{"compound": "h-BN", "space_group": "P63/mmc", "system": "Al on B's site, at the measured lattice, charge 0, atom: N with 3 B at 1.50 Å and 1 Al at 2.09 Å, 2.1 Å from the defect", "method": "r2SCAN ΔSCF", "remark": "such values missed their lab check", "core-level N 1s binding-energy shift (relative to the perfect crystal) [eV]": 1.31, "initial-state part of the N 1s shift (relative to the perfect crystal) [eV]": 1.43, "final-state (screening) part of the N 1s shift (relative to the perfect crystal) [eV]": -0.12}
{"compound": "α-cristobalite SiO2(101) slab with single (Q3) silanols at a coverage of 4.9 nm⁻²", "system": "N atom (in C6H20GeHfN3O3; bonded to 2 C and Hf; one of 3 alike) of the adsorbed product of the step Ge-O-H* + Hf(NMe2)4 → Ge-O-Hf(NMe2)3* + HNMe2 (earlier: GeCl4 binds at O-H and loses Cl as HCl, then H2O replaces the grafted group's Cl with OH, releasing HCl (three times)), θ = 0.61 nm⁻²", "method": "HSE06 ΔSCF on r2SCAN+rVV10 geometries", "remark": "not checked against measurements; the product may have lower forms", "core-level N 1s binding-energy shift (relative to N bonded to 2 C and Hf in gaseous Hf(NMe2)4) [eV]": -0.05}
{"compound": "surface-hydroxylated m-HfO2(-111) (2.3 OH_t and 2.3 OH_br per nm²)", "system": "N atom (bonded to 2 C and Hf; accepting an H bond from O; one of 2 alike) of intact adsorbed HfCp(NMe2)3, θ = 0.76 nm⁻²", "method": "PBEsol ΔSCF on r2SCAN+rVV10 geometries", "remark": "not checked against measurements", "core-level N 1s binding-energy shift (relative to N bonded to 2 C and Hf in gaseous HfCp(NMe2)3) [eV]": 0.11}
{"compound": "sinoite (Si2N2O)", "system": "H-F pair (H_i–F_O), charge -2, atom: N with 3 Si at 1.69 to 1.90 Å, 2.4 Å from the defect", "method": "HSE06 ΔSCF on r2SCAN geometries", "remark": "such values missed their lab check", "core-level N 1s binding-energy shift (relative to the perfect crystal) [eV]": -2.36}
{"compound": "β-Si3N4", "system": "Si-site Zr, charge 0, atom: N with 3 Si at 1.76 to 1.77 Å and 1 Zr at 2.83 Å, 2.8 Å from the defect", "method": "HSE06 ΔSCF on r2SCAN geometries", "remark": "such values missed their lab check", "core-level N 1s binding-energy shift (relative to the same site in the perfect crystal) [eV]": 0.43, "core-level N 1s binding-energy shift (relative to the mean over N's sites in the perfect crystal) [eV]": 0.53}
{"compound": "(0001) face of ruthenium with 25% of its hcp hollows filled by oxygen in a 2×2 superstructure", "system": "N atom (bonded to 3 C) of intact adsorbed NEt3, θ = 0.99 nm⁻²", "method": "RPBE ΔSCF on r2SCAN+rVV10 geometries", "remark": "not checked against measurements", "core-level N 1s binding-energy shift (relative to N bonded to 3 C in gaseous NEt3, after adding the adsorbate-free surface's work function) [eV]": -0.40}
{"compound": "diamond cubic Si", "space_group": "Fd-3m, no. 227", "system": "N-Te pair (N_i–Te_Si), charge +1, atom: N with 3 Si at 1.71 to 1.76 Å, part of the defect", "method": "r2SCAN ΔSCF", "remark": "such values missed their lab check; one k-point can split like atoms by about 0.3 eV", "core-level N 1s binding-energy shift (relative to N on Si's site at charge -1) [eV]": -0.18, "initial-state part of the N 1s shift (relative to N on Si's site at charge -1) [eV]": -0.46, "final-state (screening) part of the N 1s shift (relative to N on Si's site at charge -1) [eV]": 0.28}
{"compound": "wurtzite AlN", "system": "Al-site Hf, charge +1, atom: N with 3 Al at 1.89 to 1.91 Å and 1 Hf at 2.02 Å, 2.0 Å from the defect", "method": "PBEsol ΔSCF on r2SCAN geometries", "remark": "such values missed their lab check", "core-level N 1s binding-energy shift (relative to the perfect crystal) [eV]": 0.62}
{"compound": "adsorbate-free Mo(110)", "system": "N atom (bonded to 2 C and Hf, and to Mo of the surface; one of 3 alike) of intact adsorbed Hf(NMe2)4, θ = 0.89 nm⁻²", "method": "PBEsol ΔSCF on r2SCAN+rVV10 geometries", "remark": "not checked against measurements", "core-level N 1s binding-energy shift (relative to N bonded to 2 C and Hf in gaseous Hf(NMe2)4, after adding the adsorbate-free surface's work function) [eV]": 0.47}
{"compound": "pristine (0001) facet of α-phase Al2O3", "system": "N atom (bonded to 2 C and Si, and to Al of the surface; one of 2 alike) of intact adsorbed SiH(NMe2)3, θ = 0.73 nm⁻²", "method": "HSE06 ΔSCF on r2SCAN+rVV10 geometries", "remark": "not checked against measurements", "core-level N 1s binding-energy shift (relative to N bonded to 2 C and Si in gaseous SiH(NMe2)3) [eV]": 1.72}
{"compound": "pseudomorphic Al0.25Ga0.75N on GaN(0001)", "system": "N atom (bonded to 1 Al at 1.86 Å and 3 Ga at 1.96 to 1.99 Å; 2.4 Å from the defect's centre; 4.1 Å into the Al0.25Ga0.75N from the interface at the N face (000-1) of GaN) at interstitial H (charge -1; 5.4 Å into the Al0.25Ga0.75N from the interface at the N face (000-1) of GaN) in a stack", "method": "PBEsol ΔSCF on HSE06 geometries", "remark": "atoms' shifts narrowly missed their lab check; one small model of the interface; the alloy is an ordered stand-in", "core-level N 1s binding-energy shift (relative to the same atom without the defect) [eV]": -0.57, "initial-state part of the N 1s shift (relative to the same atom without the defect) [eV]": -0.52, "final-state (screening) part of the N 1s shift (relative to the same atom without the defect) [eV]": -0.05}
{"compound": "GaN(0001) with 75% NH2 and 25% NH3 on the top-layer Ga sites", "system": "surface N atom (bonded to 4 Ga; 2.6 Å below the surface's top heavy atom; one of 12 alike)", "method": "r2SCAN ΔSCF on r2SCAN+rVV10 geometries", "remark": "its lab check passed, but had no case like this; the slab has an unscreened polarization field; the slab's own field lowers the top's lines by roughly 0.2 eV against the substrate's", "core-level N 1s binding-energy shift (relative to the substrate's own line) [eV]": -0.02, "initial-state part of the N 1s shift (relative to the substrate's own line) [eV]": -0.13}
{"compound": "hydroxyl-terminated bixbyite In2O3(111) with 3.4 bridging OH groups per square nanometer", "system": "N atom (in C9H24HfN3; bonded to 2 C and Hf, and to In of the surface) of the adsorbed product of the step O-H* + Hf(NEtMe)4 → O-Hf(NEtMe)3* + HNEtMe, θ = 0.56 nm⁻²", "method": "HSE06 ΔSCF on r2SCAN+rVV10 geometries", "remark": "not checked against measurements; the product may have lower forms", "core-level N 1s binding-energy shift (relative to N bonded to 2 C and Hf in gaseous Hf(NEtMe)4) [eV]": -0.84}
{"compound": "uncovered (100) face of Si0.5Ge0.5, reconstructed into asymmetric dimers with primitive (2×2) periodicity", "system": "N atom (in C4H12NSi; bonded to 2 C and Si, and to Si of the surface) of reacted SiMe2(NMe2)2 (split into C4H12NSi (on Ge and Si) and C2H6N (on Si)), θ = 0.82 nm⁻²", "method": "HSE06 ΔSCF on r2SCAN+rVV10 geometries", "remark": "not checked against measurements; one random arrangement of the alloy; other products may be lower", "core-level N 1s binding-energy shift (relative to N bonded to 2 C and Si in gaseous SiMe2(NMe2)2) [eV]": 1.51}
{"compound": "adsorbate-free Ir(111)", "system": "N atom (bonded to H, C and N) of intact adsorbed benzotriazole, θ = 0.98 nm⁻²", "method": "RPBE ΔSCF on r2SCAN+rVV10 geometries", "remark": "not checked against measurements", "core-level N 1s binding-energy shift (relative to N bonded to H, C and N in gaseous benzotriazole, after adding the adsorbate-free surface's work function) [eV]": -1.87}
{"compound": "SiO2 on GaN(1-100)", "system": "N atom (bonded to 1 Si at 1.79 Å and 3 Ga at 1.96 to 2.00 Å; 0.7 Å into the GaN from the interface) in a stack", "method": "HSE06 ΔSCF", "remark": "atoms' shifts narrowly missed their lab check; one small model of the interface", "core-level N 1s binding-energy shift (relative to the mean line inside the GaN) [eV]": 0.41}
{"compound": "bare non-crystalline InGaZnO4", "system": "N atom (bonded to 3 C and In) of intact adsorbed (3-dimethylaminopropyl)dimethylindium, θ = 0.86 nm⁻²", "method": "r2SCAN ΔSCF on r2SCAN+rVV10 geometries", "remark": "not checked against measurements; one small patch, and a learned potential made the glass; partly dissociated, with a bond stretched by over 18%; at best metastable, as a reacted form is lower", "core-level N 1s binding-energy shift (relative to N bonded to 3 C and In in gaseous InMe2(dmp)) [eV]": 1.17, "initial-state part of the N 1s shift (relative to N bonded to 3 C and In in gaseous InMe2(dmp)) [eV]": 2.11, "final-state (screening) part of the N 1s shift (relative to N bonded to 3 C and In in gaseous InMe2(dmp)) [eV]": -0.94}
{"compound": "Si2N2O on Si(001)", "system": "N atom (bonded to 2 Si at 1.63 to 1.64 Å with an angle of 153°; 0.0 Å from the defect's centre; 4.5 Å into the amorphous Si2N2O from the interface) at an N dangling bond (backed by two Si) (charge -1; 4.5 Å into the amorphous Si2N2O from the interface) in a stack", "method": "PBEsol ΔSCF on HSE06 geometries", "remark": "atoms' shifts narrowly missed their lab check; one small model of the interface", "core-level N 1s binding-energy shift (relative to the same atom without the defect) [eV]": -3.05, "initial-state part of the N 1s shift (relative to the same atom without the defect) [eV]": -2.52, "final-state (screening) part of the N 1s shift (relative to the same atom without the defect) [eV]": -0.53}
{"compound": "amorphous Al2O3 capacitor with TiN(001) electrodes and 5.2 excess O atoms per nm²", "system": "N atom (bonded to 1 N at 1.35 Å and 3 Ti at 1.94 to 2.20 Å; bonded to the added N; in the electrode's outer plane) at interstitial N (1.0 Å outside the electrode's outer plane) in a stack", "method": "PBEsol ΔSCF on r2SCAN geometries", "remark": "atoms' shifts narrowly missed their lab check; one small model of the interface; the stack has a lower, rebuilt form; includes a wider rearrangement of the stack; atoms move off their sites", "core-level N 1s binding-energy shift (relative to the same atom without the defect) [eV]": 1.35, "initial-state part of the N 1s shift (relative to the same atom without the defect) [eV]": 1.17, "final-state (screening) part of the N 1s shift (relative to the same atom without the defect) [eV]": 0.18}
{"compound": "Si3N4 on the polar faces of GaN", "system": "N atom (bonded to 3 Si at 1.72 to 1.76 Å; 1.5 Å into the amorphous Si3N4 from the interface at the N face (000-1) of GaN) in a stack", "method": "PBEsol ΔSCF on HSE06 geometries", "remark": "atoms' shifts narrowly missed their lab check; one small model of the interface; includes this model's interface dipole", "core-level N 1s binding-energy shift (relative to the mean line inside the GaN) [eV]": 0.10, "initial-state part of the N 1s shift (relative to the mean line inside the GaN) [eV]": -0.67, "final-state (screening) part of the N 1s shift (relative to the mean line inside the GaN) [eV]": 0.77}
{"compound": "TiN(111), with a full layer of O in the places of the next N, and H on one O in three", "system": "N atom (in C6H18HfN3; bonded to 2 C and Hf; one of 3 alike) of the adsorbed product of the step O-H* + Hf(NMe2)4 → O-Hf(NMe2)3* + HNMe2, coverage 1.08 per nm²", "method": "r2SCAN ΔSCF on r2SCAN+rVV10 geometries", "remark": "not checked against measurements; an idealized termination; the product may have lower forms; the hole is probably overscreened in this small cell", "core-level N 1s binding-energy shift (relative to N bonded to 2 C and Hf in gaseous Hf(NMe2)4, after adding the adsorbate-free surface's work function) [eV]": -0.77, "final-state (screening) part of the N 1s shift (relative to N bonded to 2 C and Hf in gaseous Hf(NMe2)4, after adding the adsorbate-free surface's work function) [eV]": -1.14}
{"compound": "2H-WSe2", "space_group": "P6_3/mmc, no. 194", "system": "vacancy-N pair (V_Se–N_Se), 2H polytype, at the measured lattice, charge +1, atom: N with 3 W at 1.95 Å, part of the defect", "method": "r2SCAN ΔSCF", "remark": "such values missed their lab check", "core-level N 1s binding-energy shift (relative to N on Se's site at charge -1) [eV]": 2.26, "initial-state part of the N 1s shift (relative to N on Se's site at charge -1) [eV]": 2.06, "final-state (screening) part of the N 1s shift (relative to N on Se's site at charge -1) [eV]": 0.20}
{"compound": "adsorbate-free W(110)", "system": "N atom (in C2H6N; bonded to 2 C, and to 2 W of the surface) of the adsorbed product of the step Ti(NMe2)4 → Ti(NMe2)3* + NMe2*, θ = 0.88 nm⁻²", "method": "r2SCAN ΔSCF on r2SCAN+rVV10 geometries", "remark": "not checked against measurements; the product may have lower forms", "core-level N 1s binding-energy shift (relative to N bonded to 2 C and Ti in gaseous Ti(NMe2)4, after adding the adsorbate-free surface's work function) [eV]": 0.69, "initial-state part of the N 1s shift (relative to N bonded to 2 C and Ti in gaseous Ti(NMe2)4, after adding the adsorbate-free surface's work function) [eV]": 2.83, "final-state (screening) part of the N 1s shift (relative to N bonded to 2 C and Ti in gaseous Ti(NMe2)4, after adding the adsorbate-free surface's work function) [eV]": -2.14}
{"compound": "adsorbate-free Cu(111)", "system": "N atom (in N2; bonded to N) of reacted N2O (split into N2 (on Cu) and O (on Cu)), θ = 1.14 nm⁻²", "method": "PBEsol ΔSCF on r2SCAN+rVV10 geometries", "remark": "not checked against measurements; other products may be lower", "core-level N 1s binding-energy shift (relative to N bonded to N in gaseous N2O, after adding the adsorbate-free surface's work function) [eV]": -3.83}